First-principles data

r2SCAN gives Ca2Pd6P [C2/m] a mean interband ε2 from 800 to 2500 nm of 32.
r2SCAN predicts that Sc6NiBi2 [P-62m] has a mean interband ε2 from 800 to 2500 nm of 25.
r2SCAN gives La2CoGe [P21/m] a mean interband ε2 from 800 to 2500 nm of 26.
r2SCAN gives V2PdPt [Cmmm] a mean interband ε2 from 800 to 2500 nm of 39.
r2SCAN gives Ca2Ir12P7 [P-3] a mean interband ε2 from 800 to 2500 nm of 24.
r2SCAN predicts that HoFe2B2 [I4/mmm] has a mean interband ε2 from 800 to 2500 nm of 27.
r2SCAN gives Hf3Ni12Sn [P4/mmm] a mean interband ε2 from 800 to 2500 nm of 34.
r2SCAN gives Sc3Mg [P63/mmc] a mean interband ε2 from 800 to 2500 nm of 31.
r2SCAN+rVV10 predicts that La6GeAs3S2 [C2/m] has a mean interband ε2 from 800 to 2500 nm of 7.5.
r2SCAN predicts that ZrPdZn4 [P6/mmm] has a mean interband ε2 from 800 to 2500 nm of 40.
r2SCAN gives Ti3Co4Ga [R-3m] a mean interband ε2 from 800 to 2500 nm of 18.
r2SCAN predicts that Sr2Au6Al3 [R-3c] has a mean interband ε2 from 800 to 2500 nm of 46.
r2SCAN predicts that Mo3MnB4 [Pmm2] has a mean interband ε2 from 800 to 2500 nm of 46.
r2SCAN gives CuMnS2 [Pmma] a mean interband ε2 from 800 to 2500 nm of 14.
r2SCAN predicts that Sc2CuAg [P4/mmm] has a mean interband ε2 from 800 to 2500 nm of 24.
r2SCAN predicts that SrIr6SiSb3 [P-6m2] has a mean interband ε2 from 800 to 2500 nm of 24.